Task: estimate the HSE06 result for HfNbC2 [I41/amd].
Answer: theoretical band gap 0.00 eV

Q: What does Eliashberg theory (on r²SCAN's linear response, with PBEsol's spin-orbit correction) give for Pt2GaGe3 [P-4m2] (spin-orbit: if heavy)?
A: The superconducting temperature by isotropic Eliashberg theory is 0.2 K, the superconducting temperature by anisotropic Eliashberg theory in r2SCAN, with any correction for spin-orbit coupling is 0.3 K, the electron-phonon coupling λ is 0.40, the logarithmic mean energy of the phonons that couple in r2SCAN, with any correction for spin-orbit coupling is 11.5 meV, the Sommerfeld coefficient γ in r2SCAN, with any correction for spin-orbit coupling is 5.17 mJ/(mol K²) and the London penetration depth without defects in r2SCAN, with any correction for spin-orbit coupling is 46 nm.

Q: What does r2SCAN give for a NaSbSe2(21-34) slab [R-3m]?
A: The surface energy is 0.22 J/m2.

Q: What does r²SCAN+DMFT at 600 K with a fixed double counting give for TiVFe4Si2 [R-3m] (double counting: fixed, bands: r2scan, kelvin: 600) (remark: with mostly assumed scattering)?
A: The paramagnet's electronic thermal conductivity at 600 K by DMFT is 5.2 W/(m K).

Q: What does r2SCAN give for NiVTeBr2 [P-3m1]?
A: The density is 5.18 g/cm³, the energy above competing phases is 19 meV/atom, the cohesive energy is 3.68 eV/atom and the states at Fermi level is 0.32 per eV per atom.

Q: What does r²SCANh give for Pb4Zr3TiO12 [Pm]?
A: The formation energy is -2.67 eV/atom.

Q: What does r2SCAN give for Mg19Zn8N18 [R3m]?
A: The magnetic moment is 0.00 μB/atom.

Q: What does r2SCAN give for Pt3Ga2Al4 [P-3m1]?
A: The width of the clear window above the lowest plasmon is 0.00 eV, the width of the hyperbolic range of photon energy is 0.00 eV, the chroma C* is 25, the lightness L* is 93, the redness a* is -7 and the yellowness b* is 24.